DFT results

Formula & System & Functional & Remark & Result \\
\hline
the reaction Zn(C2H5)2* → Zn(C2H5)* + C2H5* on Mo(110) precovered with 14.3 Zn per nm² & 1.12 nm² cell & rev-vdW-DF2 & this method missed its lab check on clean surfaces' barriers & activation barrier from the adsorbed reactant 0.13 eV; energy of the transition state relative to the gas-phase reactant -0.51 eV; energy of the transition state less that on the clean surface, both relative to the gas 1.14 eV \\
elementary step CH$_3$CH(CH$_3$)NCHCNCH(CH$_3$)CH$_3$* + * → CH$_3$CH(CH$_3$)NCHCNC(CH$_3$)CH$_3$* + H* on NiSi$_2$(111) with Si termination & - & r2SCAN+rVV10//rev-vdW-DF2 & the same calculation in rev-vdW-DF2 missed its lab check & activation barrier from the adsorbed reactant 0.67 eV \\
OH* → H* + O* on O-precovered Rh(111) (7.9 O atoms/nm²) & lateral cell area: 1.01 nm² & RPBE//rev-vdW-DF2 & the layer rearranges into a higher form than its reference, and a lower one may exist; the search may have missed a lower arrangement of the layer & activation barrier from the adsorbed reactant 1.55 eV; reverse activation barrier from the separately adsorbed products 1.05 eV; energy of the transition state less that on the clean surface, both relative to the gas 1.32 eV \\
decomposition of chemisorbed or physisorbed AlFI$_3$ to surface-bound AlI$_3$ and F on Al/Rh-terminated RhAl(110) & - & RPBE//rev-vdW-DF2 & an adsorbate has partly split; only an estimate, as no saddle converged; further bonds break past the saddle & activation barrier from the adsorbed reactant 1.31 eV \\
H transfer from adsorbed cyclo[CH$_2$CH$_2$CH$_2$CH$_2$CHCH] to the Si-terminated tetragonal WSi$_2$(112) surface to form adsorbed cyclo[CH$_2$CH$_2$CH$_2$CHCHCH] & - & optB88-vdW//rev-vdW-DF2 & the same calculation in rev-vdW-DF2 missed its lab check & activation barrier from the adsorbed reactant 0.64 eV; energy of the transition state relative to the gas-phase reactant -0.73 eV \\
decomposition of adsorbed CH$_3$N(CH$_3$)CH$_2$CHCH$_2$ to adsorbed N(CH$_3$)$_2$ and adsorbed CH$_2$CHCH$_2$ on Al-terminated θ-CuAl$_2$(001) & - & optB88-vdW//rev-vdW-DF2 & the same calculation in rev-vdW-DF2 missed its lab check & activation barrier from the adsorbed reactant 0.85 eV; energy of the transition state relative to the gas-phase reactant -1.18 eV \\
the reaction SiCl2F2* → SiClF2* + Cl* on Si-terminated C54-TiSi2(111) & - & optB88-vdW//rev-vdW-DF2 & the same calculation in rev-vdW-DF2 missed its lab check & activation barrier from the adsorbed reactant 0.65 eV; energy of the transition state relative to the gas-phase reactant 0.24 eV \\
SiF* → F* + Si* on Si-terminated PtSi(011) (b < a < c setting) & - & rev-vdW-DF2 & this method missed its lab check & activation barrier from the adsorbed reactant 0.78 eV \\
decomposition of adsorbed SiCl$_2$N(CH$_3$)$_2$ to adsorbed N(CH$_3$)$_2$ and adsorbed SiCl$_2$ on Ni/Si-terminated NiSi(111) & - & RPBE//rev-vdW-DF2 & - & activation barrier from the adsorbed reactant 0.72 eV \\
decomposition of chemisorbed or physisorbed CH$_2$OH to surface-bound HCHO and H on Hf/N-terminated HfN(100) & - & r2SCAN+rVV10//rev-vdW-DF2 & the same calculation in rev-vdW-DF2 missed its lab check; the program warned about an electronic state & activation barrier from the adsorbed reactant 0.59 eV \\
reaction Sc(CH3)Cp2* → ScCp2* + CH3* on Al/Sc-terminated Al3Sc(111) & - & RPBE//rev-vdW-DF2 & the barrier may be far too high, as the path may not begin at the reactant's lowest pose; the saddle is mainly another motion than the bond's breaking & activation barrier from the adsorbed reactant 0.55 eV \\
dissociation of adsorbed AlHF into adsorbed AlH and F on Ir(111) & - & r2SCAN+rVV10//rev-vdW-DF2 & the same calculation in rev-vdW-DF2 missed its lab check; a bond is so stretched that an adsorbate may be little more than its pieces; the top lies below the separated reactants or products & activation barrier from the adsorbed reactant 2.50 eV \\